Simulation summary

Q: What does HSE give for a (11-20)-oriented surface of ULi2N2 in P-3m1 (3.4 Å film) (remark: doubtful)?
A: The electron affinity is 2.09 eV.

Q: What does GGA-PBEsol give for a Ge-on-Si substitution in Al6CoSi2 in P31m (1 in 12)?
A: The density of states within about 0.4 eV of the Fermi level is 0.265 states/eV per atom.

Task: estimate the rVV10 result for a neutral Mo-on-S antisite defect (site 3 of 5) in Mo3S5Se in P3m1 (36-atom cell, from the pure elements).
Answer: formation energy 5.10 eV

Task: estimate the r2SCAN+D3(BJ)-ATM+SOC result for Cs5HF4 in I4/m (remark: doubtful: it includes the strain energy of another functional's geometry).
Answer: formation energy -2.37 eV per atom

Task: estimate the GAM result for Ti8C3N2 in C2/m.
Answer: density of states within about 0.4 eV of the Fermi level 0.483 states/eV per atom

Task: estimate the r2SCAN+rVV10 result for a neutral Mn vacancy (site 1 of 2) in Mn4GeS8 in R-3m (26-atom cell, from the pure elements).
Answer: formation energy 1.59 eV

Task: estimate the r²SCAN result for a neutral Sr monovacancy in MoCaSr2N4 in Pmn2_1 (32-atom cell).
Answer: net spin moment of the cell 2 μB and largest spin moment on one atom 0.403 μB

Task: estimate the HSE result for a (11-20)-oriented surface of YLaSeS in R3m (12.1 Å film) (remark: doubtful: it includes the strain energy of another functional's geometry).
Answer: surface energy 0.96 J/m²

Task: estimate the r2SCAN+D3(BJ)-ATM+SOC result for a (0 1 0)-oriented surface of Cd3S2Te in Imm2 (19.3 Å film).
Answer: ionization potential 5.41 eV

Task: estimate the HISS result for a neutral In-on-Rh antisite in MgRh2In in P4/mmm (32-atom cell).
Answer: density of states within about 0.4 eV of the Fermi level 0.176 states/eV per atom

Q: What does GGA-PBEsol give for a (0 1 0)-oriented surface of BiPdCuSe3 in P2_12_12_1 (7.9 Å film)?
A: The surface energy is 0.58 J/m².

Task: estimate the HISS result for a Ta-on-Hf substitution (next to 6 Te) in ZrHf2SeTe5 in P3m1 (1 in 8).
Answer: density of states within about 0.4 eV of the Fermi level 0.182 states/eV per atom